[GGA-PBEsol] AgAlGeS₄ in #82, under uniaxial strain of -1% in the [001] direction: ⟨ε⊥⟩ = 0.471 %
[r²SCAN] AgGaMg₂SeTe₃ in #8, Cm atomic arrangement with 67% mixed pairs: cell volume per atom = 30.4 Å3/atom
[PET-OMat-S (machine-learned potential)] Pb₁₃SiSn₂ in #156: cell volume per atom = 41.0 Å3/atom
[TASK] Rb2CaSe2O8 in R-3m, -1.5% biaxial strain in the (0001) plane: electron band mass = 0.68 mₑ
[SevenNet-l3i5 (machine-learned potential)] PtPdHgIn in Pmmm: cell volume per atom = 18.1 Å3/atom
[HSE] AgBiCl₆Cs₂ in #123, P4/mmm atomic arrangement with 67% mixed pairs: theoretical Eg = 1.35 eV; vs experimental value: AgBiCl6Cs2 (double perovskite, Fm-3m): band gap = 2.77 eV
[r2SCAN+rVV10] CSe₂ in #64: a-axis lattice constant = 6.529 angstrom, unit-cell edge length b = 5.773 angstrom, mass per unit volume = 3.330 g cm⁻³, average nearest-neighbor distance ⟨dNN⟩ = 1.694 angstrom, minimum distance from C to any other atom = 1.694 angstrom
[PBEsol+D3(BJ)] CH₃N₃O₂Se in #2, -0.8% (010) biaxial strain: theoretical Eg = 3.64 eV
[DFT-LDA] Cd₆O₈Ti in #225, 2 GPa: theoretical Eg = 0.21 eV
[MACE-MPA-0 (machine-learned potential)] Co₂Mn₃Ni₇ in #47, 4 GPa: cell volume per atom = 11.2 Å3/atom
[GGA-PBEsol] rhombohedral LaNiO₃, +1.5% (0001) biaxial strain: near-Fermi-level density of states (DOS, window half-width ≈ 0.2 eV) = 0.414 states/eV per atom, energy difference ΔE with respect to the unstrained lattice = 4.290 meV/atom, direction-averaged in-plane stress σip (positive for tension) = 4.338 GPa
[HSE] Ba₃Mn₂O₆Sr in #5: theoretical Eg = 0.00 eV
[r²SCAN] CuGa₂Rh₄Zn in #123, P4/mmm atomic arrangement with 100% mixed pairs: near-Fermi-level density of states (DOS, window half-width ≈ 0.4 eV) = 0.598 states/eV per atom
[r²SCAN] BNiTi in #164: formation energy per atom = -0.46 eV per atom
[r²SCAN] PtSnTe₆V in #8: net magnetic moment μ = 0.21 μ_B/atom
[r²SCAN] Pd₆SbSc in #123, -1.2% (100) biaxial strain: cell volume per atom = 15.8 Å3/atom